First-principles data

At the PBE0-D3(BJ)/SMD//B3LYP-D4 level, the aqueous oxidation of the Si-H bond of Si-H at a corner of a ten-atom cage cut from silicon and capped with H, as on a (111) face (a cluster model of silicon) by HO2⁻ (3 additional explicit water molecules, 1 M etchant, stepwise oxidation) (remark: this method missed its lab check) shows a ΔG(separated reactants → reactant complex) at 25 °C of 17.5 kJ/mol, an activation free energy from the separated reactants to the first transition state (Si–O bond formation) at 25 °C of 39.2 kJ/mol, a Gibbs free energy of the intermediate (adduct) relative to the separated reactants at 25 °C of 21.8 kJ/mol, a Gibbs free energy change from the free reactants to the second transition state (H–O bond forms as the Si–H and O–O bonds break) at 25 °C of 72.6 kJ/mol and a Gibbs free energy change from the separated reactants to the product complex at 25 °C of -408.3 kJ/mol.

According to ωB97M-V/SMD//B3LYP-D4, the reaction in water of the HF<sub>2</sub>⁻ anion with the silicon nitride model compound Si(NHSiH<sub>3</sub>)<sub>2</sub>(NH<sub>2</sub>)-NHSiH<sub>3</sub> to break the Si–N bond (plus 3 explicit H2O, etchant conc. 1 M, proceeding associatively) (remark: this method missed its lab check) has a ΔG(separated reactants → reactant complex) at 25 °C of 20.8 kJ/mol, an activation free energy from the separated reactants to the first transition state (Si–F bond formation) at 25 °C of 32.1 kJ/mol, a Gibbs free energy at 25 °C of adduct intermediate Int1 referenced to the infinitely separated reactants of -34.3 kJ/mol, a ΔG‡ of TS2 (2 H transfers) measured from the separated reactants at 25 °C of 45.5 kJ/mol, a ΔG of the second intermediate vs. separated reactants (adduct, 25 °C) of 45.0 kJ/mol and a Gibbs energy ΔG at 25 °C of the third intermediate (an adduct) referenced to infinitely separated reactants of 10.2 kJ/mol.

At the PBE0-D3(BJ)/SMD//B3LYP-D4 level, the cleavage of the Si–Si bond in the Si cluster model SiH(SiH<sub>3</sub>)(OH)-SiH<sub>3</sub> by aqueous F⁻ (plus 3 explicit H2O, etchant conc. 1 M, proceeding associatively) (remark: this method missed its lab check) shows a ΔG(separated reactants → reactant complex) at 25 °C of 18.5 kJ/mol, an activation free energy from the separated reactants to the first transition state (Si–F bond formation) at 25 °C of 48.5 kJ/mol, a Gibbs free energy at 25 °C of adduct intermediate Int1 referenced to the infinitely separated reactants of 40.5 kJ/mol, a free energy of intermediate 2, with the bond cleaved and a new group on the centre, relative to the isolated reactants at 25 °C of 53.3 kJ/mol and a Gibbs free energy change from the separated reactants to the product complex at 25 °C of -43.0 kJ/mol.

At the ωB97M-V/C-PCM//B3LYP-D4 level, the cleavage of the Ge–H bond in the SiGe cluster model Ge(SiH<sub>3</sub>)F<sub>2</sub>–H by HF in aqueous solution (plus 3 explicit H2O, etchant conc. 1 M, proceeding associatively) (remark: this method missed its lab check) shows a ΔG(separated reactants → reactant complex) at 25 °C of 16.4 kJ/mol, a first transition-state free energy with respect to infinitely separated reactants (germanium–fluorine bond formation and hydrogen transfer, 25 °C) of 24.7 kJ/mol, a Gibbs free energy of the intermediate (adduct) relative to the separated reactants at 25 °C of 27.1 kJ/mol, a free energy of the second transition state (Ge–H bond breaking and hydrogen transfer) with respect to the isolated reactants at 25 °C of 119.8 kJ/mol and a Gibbs free energy change from the separated reactants to the product complex at 25 °C of -10.3 kJ/mol.

According to r²SCAN-D4/SMD//B3LYP-D4, HF<sub>2</sub>⁻-induced rupture of the Ge–Ge bond in the model germanium cluster GeH<sub>2</sub>(GeH<sub>3</sub>)-GeH<sub>3</sub> in water with NH<sub>4</sub>⁺ present (3 more waters included explicitly, 1 mol dm⁻³ etchant with its components already associated, proceeds directly with no adduct) (remark: this method missed its lab check) has a ΔG(separated reactants → reactant complex) at 25 °C of 26.4 kJ/mol, a Gibbs energy of the first intermediate relative to the separated reactants (with the bond broken and a new group on the center, 25 °C) of 148.4 kJ/mol, a free energy of intermediate 2, with the bond cleaved and a new group on the centre, relative to the isolated reactants at 25 °C of 146.4 kJ/mol and a Gibbs free energy change from the separated reactants to the product complex at 25 °C of 39.5 kJ/mol.

At the ωB97M-V/SMD//B3LYP-D4 level, hydrolytic cleavage of the silicon–nitrogen bond of the SiCN model compound Si(NH<sub>2</sub>)<sub>3</sub>-N(CH<sub>3</sub>)<sub>2</sub> by H2O in an aqueous medium (associative reaction in pure water with 3 more waters included explicitly) (remark: this method missed its lab check) shows a ΔG(separated reactants → reactant complex) at 25 °C of 6.8 kJ/mol, an activation free energy from the separated reactants to the first transition state (Si–O bond formation) at 25 °C of 52.5 kJ/mol, a Gibbs free energy of the intermediate (adduct) relative to the separated reactants at 25 °C of -11.3 kJ/mol, a ΔG(isolated reactants → transition state 2) for cleavage of the Si–N bond at 25 °C of -10.0 kJ/mol and a Gibbs free energy change from the separated reactants to the product complex at 25 °C of -43.0 kJ/mol.

According to r²SCAN-D4/SMD//B3LYP-D4, the aqueous cleavage of the Si-H bond of SiH(SiH3)2-H (a cluster model of silicon) by NH3 (3 further explicit waters, etchant at 1 mol/L, direct path with no adduct) (remark: this method missed its lab check) has a ΔG(separated reactants → reactant complex) at 25 °C of 29.0 kJ/mol, a Gibbs free energy of the intermediate (bond cleaved, new group on the central atom) relative to the separated reactants at 25 °C of 143.2 kJ/mol and a Gibbs free energy change from the separated reactants to the product complex at 25 °C of 20.5 kJ/mol.

At the LC-ωPBE-D3(BJ)/SMD//B3LYP-D4 level, the aqueous cleavage of the Zn-O bond of Zn(OH)(H2O)2-OSn(OH)3 (a cluster model of an oxide of In, Ga, Zn or Sn, such as IGZO or ITO) by water (3 further explicit waters, in pure water, hydrolysis) (remark: this method missed its lab check; includes the metal's uptake of water; the metal may hold too few waters; forms with a further bridge, which can be much lower, were left out) shows a ΔG(separated reactants → reactant complex) at 25 °C of -71.2 kJ/mol, a G(TS) − ΣG(isolated reactants) for Zn–O bond cleavage at 25 °C of -42.6 kJ/mol and a Gibbs free energy change from the separated reactants to the product complex at 25 °C of -62.0 kJ/mol.

According to ωB97M-V/C-PCM//B3LYP-D4, the H<sub>3</sub>O⁺-promoted hydrolysis of the Si–N bond of the Si3N4 model cluster Si(NHSiH<sub>3</sub>)(OH)<sub>2</sub>-NHSiH<sub>3</sub> in water (plus 3 explicit H2O, etchant conc. 1 M, proceeding associatively) (remark: this method missed its lab check) has a ΔG(separated reactants → reactant complex) at 25 °C of 15.9 kJ/mol, an activation free energy from the separated reactants to the first transition state (Si–O bond formation) at 25 °C of 31.6 kJ/mol, a Gibbs free energy at 25 °C of adduct intermediate Int1 referenced to the infinitely separated reactants of 27.9 kJ/mol, a ΔG of the second intermediate vs. separated reactants (adduct, 25 °C) of 47.9 kJ/mol, a Gibbs energy ΔG at 25 °C of the third intermediate (an adduct) referenced to infinitely separated reactants of -13.3 kJ/mol and a Gibbs free energy change from the separated reactants to the product complex at 25 °C of -32.9 kJ/mol.

At the r²SCAN-D4/SMD//B3LYP-D4 level, Si–N bond scission by aqueous HF/HCl in the SiN_x model cluster Si(NH<sub>2</sub>)<sub>3</sub>-NHSiH<sub>3</sub> (extra explicit H2O: 3, etchant: 1 mol/L, preassociated, mechanism: associative) (remark: this method missed its lab check) shows a ΔG(separated reactants → reactant complex) at 25 °C of -40.2 kJ/mol, an activation free energy from the separated reactants to the first transition state (Si–F bond formation) at 25 °C of -23.4 kJ/mol, a Gibbs free energy at 25 °C of adduct intermediate Int1 referenced to the infinitely separated reactants of -115.8 kJ/mol, a Gibbs energy of the Si–O bond-forming transition state (TS2) at 25 °C measured from the reactants at infinite separation of -60.6 kJ/mol, a ΔG of the second intermediate vs. separated reactants (adduct, 25 °C) of -72.6 kJ/mol and a Gibbs energy ΔG of transition state 3 (involving 2 hydrogen transfers) at 25 °C referenced to the reactants at infinite separation of -78.5 kJ/mol.

According to ωB97M-V/C-PCM//B3LYP-D4, the aqueous oxidation of the Si-H bond of Si(SiH3)3-H (a cluster model of silicon) by peracetic acid with HF (one-step oxidation mechanism, with 3 additional explicit waters, etchant as a preformed complex at 1 M) (remark: this method missed its lab check) has a ΔG(separated reactants → reactant complex) at 25 °C of 28.1 kJ/mol and a Gibbs free energy change from the separated reactants to the product complex at 25 °C of -365.5 kJ/mol.

According to ωB97M-V/C-PCM//B3LYP-D4, the aqueous oxidation of the Si-B bond of SiH2(OH)-BH3⁻ (a cluster model of boron-doped silicon) by peracetic acid (3 further explicit waters, etchant at 1 mol/L, one-step oxidation) (remark: this method missed its lab check) has a ΔG(separated reactants → reactant complex) at 25 °C of 18.0 kJ/mol, a Gibbs free energy of the transition state (Si–O and B–O formation, Si–B and O–O cleavage) relative to the separated reactants at 25 °C of 103.4 kJ/mol and a Gibbs free energy change from the separated reactants to the product complex at 25 °C of -479.6 kJ/mol.

At the ωB97M-V/SMD//B3LYP-D4 level, hydrolytic cleavage of the indium–antimony bond of the InSb model compound In(OH)<sub>2</sub>(H<sub>2</sub>O)-SbH<sub>2</sub> by H2O in an aqueous medium (microsolvated by 3 additional waters, hydrolysis in pure water) (remark: this method missed its lab check; includes the metal's uptake of water; the metal may hold too few waters) shows a ΔG(separated reactants → reactant complex) at 25 °C of -3.7 kJ/mol, a Gibbs energy of the first transition state relative to the separated reactants (2 H transfers, 25 °C) of 126.2 kJ/mol, a free energy ΔG of the uncleaved intermediate (no group other than water added to the metal) measured from the separate reactants at 25 °C of 63.1 kJ/mol and a Gibbs free energy change from the separated reactants to the product complex at 25 °C of 64.6 kJ/mol.

According to PBE0-D3(BJ)/SMD//B3LYP-D4, the oxidation of the Ge–H bond in the SiGe cluster model GeH(SiH<sub>3</sub>)F–H by H<sub>2</sub>O<sub>2</sub> in aqueous solution (3 additional explicit water molecules, 1 M etchant, stepwise oxidation) (remark: this method missed its lab check) has a ΔG(separated reactants → reactant complex) at 25 °C of 25.4 kJ/mol, a Gibbs free energy of the intermediate (adduct) relative to the separated reactants at 25 °C of 61.7 kJ/mol, a Gibbs free energy change from the free reactants to the second transition state (H–O bond forms as the Ge–H and O–O bonds break) at 25 °C of 127.1 kJ/mol and a Gibbs free energy change from the separated reactants to the product complex at 25 °C of -359.1 kJ/mol.

According to DLPNO-CCSD(T)/CBS//B3LYP-D4 plus ωB97M-V/SMD solvation, the aqueous cleavage of the Si-Si bond of SiH3-SiH3 (a cluster model of silicon) by OH⁻ (3 further explicit waters, etchant at 1 mol/L, associative path) (remark: this method missed its lab check) has a ΔG(separated reactants → reactant complex) at 25 °C of 29.7 kJ/mol, an activation free energy from the separated reactants to the first transition state (Si–O bond formation) at 25 °C of 56.0 kJ/mol, a Gibbs free energy at 25 °C of adduct intermediate Int1 referenced to the infinitely separated reactants of 41.1 kJ/mol, a Gibbs free energy of TS2 (Si–Si bond cleavage) relative to the separated reactants at 25 °C of 45.4 kJ/mol, a free energy of intermediate 2, with the bond cleaved and a new group on the centre, relative to the isolated reactants at 25 °C of 26.9 kJ/mol and a Gibbs free energy of TS3 (H transfer) relative to the separated reactants at 25 °C of 31.2 kJ/mol.

According to LC-ωPBE-D3(BJ)/SMD//B3LYP-D4, the aqueous oxidation of the Si-C bond of Si(OH)3-CH2SiH3 (a cluster model of SiC or SiCO) by H2O2 (3 additional explicit water molecules, 1 M etchant, stepwise oxidation) (remark: this method missed its lab check) has a ΔG(separated reactants → reactant complex) at 25 °C of 19.8 kJ/mol, a Gibbs free energy of the intermediate (adduct) relative to the separated reactants at 25 °C of 103.0 kJ/mol, a Gibbs energy of the second transition state relative to the separated reactants (C-O forms, Si-C breaks, O-O breaks and H transfer, 25 °C) of 184.9 kJ/mol and a Gibbs free energy change from the separated reactants to the product complex at 25 °C of -292.7 kJ/mol.

According to r²SCAN-D4/SMD//B3LYP-D4, the reaction in water of the H<sub>2</sub>PO<sub>4</sub>⁻ anion with the silicon nitride model compound Si(NH<sub>2</sub>)<sub>3</sub>-N(SiH<sub>3</sub>)<sub>2</sub> to break the Si–N bond (plus 3 explicit H2O, etchant conc. 1 M, proceeding associatively) (remark: this method missed its lab check) has a ΔG(separated reactants → reactant complex) at 25 °C of 3.0 kJ/mol, an activation free energy from the separated reactants to the first transition state (Si–O bond formation) at 25 °C of 37.0 kJ/mol, a Gibbs free energy at 25 °C of adduct intermediate Int1 referenced to the infinitely separated reactants of -20.2 kJ/mol, a relative free energy of the second transition structure (H transfer) at 25 °C, with the sum of the isolated reactants set to zero of 5.9 kJ/mol, a ΔG of the second intermediate vs. separated reactants (adduct, 25 °C) of 6.8 kJ/mol and a Gibbs free energy of TS3 (Si-N bond cleavage) relative to the separated reactants at 25 °C of 8.7 kJ/mol.

At the PBE0-D3(BJ)/SMD//B3LYP-D4 level, HF<sub>2</sub>⁻-induced Si–Si cleavage of SiH(SiH<sub>3</sub>)<sub>2</sub>-SiH<sub>3</sub> in water (cluster model for Si) (plus 3 explicit H2O, etchant conc. 1 M, proceeding associatively) (remark: this method missed its lab check) shows a ΔG(separated reactants → reactant complex) at 25 °C of 32.5 kJ/mol, a first transition-state Gibbs energy referenced to infinitely separated reactants (silicon–fluorine bond formation and 2 hydrogen transfers, 25 °C) of 75.9 kJ/mol, a Gibbs free energy of the intermediate (adduct) relative to the separated reactants at 25 °C of 71.5 kJ/mol, a G<sub>TS2</sub> − ΣG(isolated reactants) at 25 °C (cleavage of the Si–Si bond and transfer of H) of 121.4 kJ/mol and a Gibbs free energy change from the separated reactants to the product complex at 25 °C of -16.6 kJ/mol.

At the LC-ωPBE-D3(BJ)/SMD//B3LYP-D4 level, the aqueous reaction between the HF<sub>2</sub>⁻ anion and SiH(SiH<sub>3</sub>)<sub>2</sub>-H (a cluster analogue of silicon) that breaks the Si–H bond (no further explicit waters, etchant at 1 mol/L, associative path) (remark: this method missed its lab check; with so few waters the separated reactants lie too high, so the etchant seems too reactive) shows a ΔG(separated reactants → reactant complex) at 25 °C of 29.4 kJ/mol, an activation free energy from the separated reactants to the first transition state (Si–F bond formation) at 25 °C of 91.0 kJ/mol, a Gibbs free energy of the intermediate (adduct) relative to the separated reactants at 25 °C of 60.9 kJ/mol, a free energy of the second transition state (Si–H bond breaking and hydrogen transfer) with respect to the isolated reactants at 25 °C of 73.4 kJ/mol and a Gibbs free energy change from the separated reactants to the product complex at 25 °C of -44.2 kJ/mol.

At the LC-ωPBE-D3(BJ)/SMD//B3LYP-D4 level, the aqueous cleavage of the Si-H bond of Si(SiH3)(NH2)(OH)-H (a cluster model of silicon with nitrogen) by HF2⁻ (plus 3 explicit H2O, etchant conc. 1 M, proceeding associatively) (remark: this method missed its lab check) shows a ΔG(separated reactants → reactant complex) at 25 °C of 26.0 kJ/mol, an activation free energy from the separated reactants to the first transition state (Si–F bond formation) at 25 °C of 37.8 kJ/mol, a Gibbs free energy at 25 °C of adduct intermediate Int1 referenced to the infinitely separated reactants of -21.0 kJ/mol, a ΔG(separated reactants → TS2) for Si–O bond formation with transfer of H at 25 °C of 53.7 kJ/mol, a ΔG of the second intermediate vs. separated reactants (adduct, 25 °C) of 18.4 kJ/mol and a Gibbs energy of the third transition state relative to the separated reactants (Si-H breaks and H transfer, 25 °C) of 48.3 kJ/mol.

According to LC-ωPBE-D3(BJ)/SMD//B3LYP-D4, the aqueous cleavage of the Si-N bond of Si(OH)2-NH in the ring Si(OH)2NH(SiH2NH) (a cluster model of silicon nitride) by water (associative reaction in pure water with 3 more waters included explicitly) (remark: this method missed its lab check) has a ΔG(separated reactants → reactant complex) at 25 °C of 14.4 kJ/mol, an activation free energy from the separated reactants to the first transition state (Si–O bond formation) at 25 °C of 46.4 kJ/mol, a Gibbs free energy of the intermediate (adduct) relative to the separated reactants at 25 °C of 32.6 kJ/mol and a Gibbs free energy change from the separated reactants to the product complex at 25 °C of -92.2 kJ/mol.

At the PBE0-D3(BJ)/SMD//B3LYP-D4 level, the aqueous cleavage of the Si-O bond of Si(OH)3-OSiH3 (a cluster model of SiO2) by acid hydrolysis with H3O⁺ (1 further explicit water, etchant at 1 mol/L, associative path) (remark: this method missed its lab check; with so few waters the separated reactants lie too high, so the etchant seems too reactive) shows a ΔG(separated reactants → reactant complex) at 25 °C of 18.1 kJ/mol, a Gibbs free energy of the intermediate (adduct) relative to the separated reactants at 25 °C of 80.1 kJ/mol and a Gibbs free energy change from the separated reactants to the product complex at 25 °C of 44.6 kJ/mol.

According to ωB97M-V/C-PCM//B3LYP-D4, Ge-O bond breaking by HF(aq) plus H<sub>3</sub>O⁺(aq) in SiGe modeled as a GeH<sub>2</sub>(SiH<sub>3</sub>)-OH cluster (extra explicit H2O: 3, etchant: 1 mol/L, preassociated, mechanism: associative) (remark: this method missed its lab check) has a ΔG(separated reactants → reactant complex) at 25 °C of 18.3 kJ/mol, a Gibbs free energy of the intermediate (adduct) relative to the separated reactants at 25 °C of 5.6 kJ/mol and a Gibbs free energy change from the separated reactants to the product complex at 25 °C of 3.9 kJ/mol.

At the LC-ωPBE-D3(BJ)/SMD//B3LYP-D4 level, the aqueous cleavage of the Al-O bond of [Al(OH)3-OSi(OH)3]⁻ (a cluster model of a silicate of Al) by F⁻ (3 further explicit waters, etchant at 1 mol/L, a path on which the metal first binds the new group) (remark: this method missed its lab check; continuum solvation is poor at so high a charge; includes the metal's uptake of water; the metal may hold too few waters; forms with a further bridge, which can be much lower, were left out) shows a ΔG(separated reactants → reactant complex) at 25 °C of 25.0 kJ/mol, an activation free energy from the separated reactants to the first transition state (Al–F bond formation) at 25 °C of 44.9 kJ/mol, a Gibbs free energy of the intermediate (bond intact, new non-water ligand on the metal) relative to the separated reactants at 25 °C of 33.5 kJ/mol, a ΔG(isolated reactants → transition state 2) for cleavage of the Al–O bond at 25 °C of 58.0 kJ/mol and a Gibbs free energy change from the separated reactants to the product complex at 25 °C of 45.5 kJ/mol.

According to LC-ωPBE-D3(BJ)/SMD//B3LYP-D4, the aqueous cleavage of the Ge-Si bond of Ge(OSiH3)2(SiH3)-SiH3 (a cluster model of SiGe under its native oxide) by HF (plus 3 explicit H2O, etchant conc. 1 M, proceeding associatively) (remark: this method missed its lab check) has a ΔG(separated reactants → reactant complex) at 25 °C of 23.8 kJ/mol, a Gibbs free energy of the intermediate (adduct) relative to the separated reactants at 25 °C of 52.5 kJ/mol, a ΔG<sub>TS2</sub> (Ge-Si breaking + H transfer, T = 25 °C, relative to the free reactants) of 163.3 kJ/mol and a Gibbs free energy change from the separated reactants to the product complex at 25 °C of 0.0 kJ/mol.

According to ωB97M-V/SMD//B3LYP-D4, the aqueous oxidation of the Si-H bond of Si(OSiH3)(SiH3)(OH)-H (a cluster model of silicon with oxygen) by H2O2 (3 further explicit waters, etchant at 1 mol/L, multistep oxidation) (remark: this method missed its lab check) has a ΔG(separated reactants → reactant complex) at 25 °C of 26.7 kJ/mol, a Gibbs free energy of the intermediate (adduct) relative to the separated reactants at 25 °C of 62.4 kJ/mol, a G<sub>rel</sub> of TS2 (H–O formation + Si–H scission + O–O scission + H transfer, 25 °C, zero at isolated reactants) of 119.0 kJ/mol and a Gibbs free energy change from the separated reactants to the product complex at 25 °C of -435.2 kJ/mol.

According to PBE0-D3(BJ)/SMD//B3LYP-D4, Si–O bond cleavage in Si(OH)<sub>3</sub>-OSi(OH)<sub>3</sub> (a cluster model of SiO<sub>2</sub>) by OH⁻ in aqueous solution (plus 6 explicit H2O, etchant conc. 1 M, proceeding associatively) (remark: this method missed its lab check) has a ΔG(separated reactants → reactant complex) at 25 °C of -43.2 kJ/mol, an activation free energy from the separated reactants to the first transition state (Si–O bond formation) at 25 °C of 22.6 kJ/mol, a Gibbs free energy at 25 °C of adduct intermediate Int1 referenced to the infinitely separated reactants of 20.0 kJ/mol, a ΔG of the second intermediate vs. separated reactants (adduct, 25 °C) of -3.4 kJ/mol, a Gibbs free energy of TS3 (Si-O bond cleavage) relative to the separated reactants at 25 °C of 9.7 kJ/mol and a Gibbs free energy change from the separated reactants to the product complex at 25 °C of -31.6 kJ/mol.

According to r²SCAN-D4/SMD//B3LYP-D4, the aqueous cleavage of the In-O bond of In(OH)2(H2O)-OIn(OH)2(H2O) (a cluster model of In2O3) by HF2⁻ with NH4⁺ (3 further explicit waters, etchant at 1 mol/L, its parts already together, a path on which the metal first binds the new group) (remark: this method missed its lab check; includes the metal's uptake of water; the metal may hold too few waters; forms with a further bridge, which can be much lower, were left out) has a ΔG(separated reactants → reactant complex) at 25 °C of -71.1 kJ/mol, an activation free energy from the separated reactants to the first transition state (In–F bond formation) at 25 °C of -67.4 kJ/mol, a Gibbs free energy of the intermediate (bond intact, new non-water ligand on the metal) relative to the separated reactants at 25 °C of -92.3 kJ/mol and a Gibbs free energy change from the separated reactants to the product complex at 25 °C of -43.5 kJ/mol.

At the LC-ωPBE-D3(BJ)/SMD//B3LYP-D4 level, Si–Ge bond oxidation in SiH<sub>2</sub>(GeH<sub>3</sub>)-GeH<sub>3</sub> (SiGe cluster model) by aqueous H<sub>2</sub>O<sub>2</sub> (3 additional explicit water molecules, 1 M etchant, stepwise oxidation) (remark: this method missed its lab check) shows a ΔG(separated reactants → reactant complex) at 25 °C of 29.2 kJ/mol, a Gibbs free energy of the intermediate (adduct) relative to the separated reactants at 25 °C of 108.2 kJ/mol, a free energy of the second transition state (formation of the Ge-O bond, cleavage of the Si-Ge and O-O bonds and hydrogen transfer) with respect to the isolated reactants at 25 °C of 145.4 kJ/mol and a Gibbs free energy change from the separated reactants to the product complex at 25 °C of -387.3 kJ/mol.

According to DLPNO-CCSD(T)/CBS//B3LYP-D4 plus ωB97M-V/SMD solvation, the aqueous cleavage of the Si-C bond of Si(OH)3-CH2OH (a cluster model of a low-k film, as made or after a plasma) by F⁻ (3 further explicit waters, etchant at 1 mol/L, associative path) (remark: this method missed its lab check) has a ΔG(separated reactants → reactant complex) at 25 °C of 17.2 kJ/mol, an activation free energy from the separated reactants to the first transition state (Si–F bond formation) at 25 °C of 39.1 kJ/mol, a Gibbs free energy of the intermediate (adduct) relative to the separated reactants at 25 °C of 23.7 kJ/mol, a ΔG(isolated reactants → transition state 2) for Si–C cleavage accompanied by H transfer at 25 °C of 139.5 kJ/mol and a Gibbs free energy change from the separated reactants to the product complex at 25 °C of -89.6 kJ/mol.

At the ωB97M-V/C-PCM//B3LYP-D4 level, the cleavage of the Zr-O bond in Zr(OH)<sub>3</sub>-OSi(OH)<sub>3</sub> (a model cluster for Zr silicate) by aqueous HF (1 M etchant, 3 more waters treated explicitly, bond from the metal to the incoming group forms first) (remark: this method missed its lab check; includes the metal's uptake of water; the metal may hold too few waters; forms with a further bridge, which can be much lower, were left out) shows a ΔG(separated reactants → reactant complex) at 25 °C of -61.9 kJ/mol, an activation free energy from the separated reactants to the first transition state (Zr–F bond formation) at 25 °C of -31.6 kJ/mol, a free energy of intermediate 1 (bond not yet cleaved, new ligand other than water bound to the metal) at 25 °C with respect to the separated reactants of -111.7 kJ/mol, a ΔG‡ of TS2 (2 H transfers) measured from the separated reactants at 25 °C of -52.5 kJ/mol, a Gibbs free energy of the second intermediate (bond intact, new non-water ligand on the metal) relative to the separated reactants at 25 °C of -62.0 kJ/mol and a Gibbs free energy of TS3 (Zr-O bond cleavage) relative to the separated reactants at 25 °C of -36.8 kJ/mol.

At the LC-ωPBE-D3(BJ)/SMD//B3LYP-D4 level, the aqueous cleavage of the Si-O bond of Si(OH)2-O in the ring Si(OH)2O(Si(OH)2O)2 (a cluster model of strained SiO2) by acid hydrolysis with H3O⁺ (plus 3 explicit H2O, etchant conc. 1 M, proceeding associatively) (remark: this method missed its lab check; probably too high, as the hydronium must stay beside the bond) shows a ΔG(separated reactants → reactant complex) at 25 °C of 25.5 kJ/mol, an activation free energy from the separated reactants to the first transition state (Si–O bond formation) at 25 °C of 77.0 kJ/mol, a Gibbs free energy at 25 °C of adduct intermediate Int1 referenced to the infinitely separated reactants of 67.3 kJ/mol, a relative free energy of the second transition structure (H transfer) at 25 °C, with the sum of the isolated reactants set to zero of 86.1 kJ/mol, a ΔG of the second intermediate vs. separated reactants (adduct, 25 °C) of 88.8 kJ/mol and a TS3 free energy vs. free reactants (H transfer with Si-O bond rupture, 25 °C) of 94.5 kJ/mol.